Simulation summary

Experimentally, InSb (cubic, F-43m) has a density of 5.775 g/cm³ (300 K). With r2SCAN meta-GGA, we obtain for β-tin-type indium antimonide (I-4m2) a ρ of 7.121 g/cm³, a mean NN distance of 3.035 angstrom, a lattice parameter a of 5.853 angstrom, a c lattice constant of 3.221 angstrom and a ⟨d_NN⟩ (In site, 6-fold coordination) of 3.097 angstrom.

With r2SCAN meta-GGA, we obtain for LiSbSe2 (Pmmn) a ρ of 5.092 g/cm³ and a mean NN distance of 2.749 angstrom.

Calculations on Li4Ga4S3Se5 (P3m1) with PBE+D3(BJ) yield a ρ of 4.038 g/cm³, a mean NN distance of 2.440 angstrom, a lattice parameter a of 3.778 angstrom, a c lattice constant of 26.54 angstrom and a ⟨d_NN⟩ (Li site, 4-fold coordination) of 2.424 angstrom.

Calculations on Cu2Cl3 (R-3c) with DFT-LDA yield a ρ of 4.574 g/cm³, a mean NN distance of 2.365 angstrom, a lattice parameter a of 5.984 angstrom, a c lattice constant of 16.40 angstrom and a ⟨d_NN⟩ (Cu site, 6-fold coordination) of 2.408 angstrom.

With DFT (PBE), we obtain for vacancy-ordered double perovskite cesium hexachlorostannate ((001)-plane biaxial strain: -1%) a ρ of 3.241 g/cm³, a mean NN distance of 2.763 angstrom, a shortest Cs nearest-neighbour distance of 3.764 angstrom, a first-shell Cs bond distance (max.) of 3.799 angstrom and a strain along the (001) plane normal of 0.935 %.

Calculations on AgSrAs (P42/mmc) with DFT (PBEsol) yield a ρ of 4.848 g/cm³, a mean NN distance of 2.646 angstrom, a lattice parameter a of 4.809 angstrom, a c lattice constant of 8.009 angstrom and a ⟨d_NN⟩ (Sr site, 4-fold coordination) of 3.129 angstrom.

Calculations on VFeB (P-62m) with DFT (PBEsol) yield a ρ of 7.064 g/cm³, a mean NN distance of 2.147 angstrom, a lattice parameter a of 5.698 angstrom, a c lattice constant of 2.950 angstrom and a ⟨d_NN⟩ (V site, 11-fold coordination) of 2.398 angstrom.

With DFT (PBEsol), we obtain for Mg2Sb (I4/mmm) a ρ of 4.070 g/cm³, a mean NN distance of 2.944 angstrom, a lattice parameter a of 4.310 angstrom, a c lattice constant of 14.97 angstrom and a mean first-shell distance at the Mg site of 3.125 angstrom.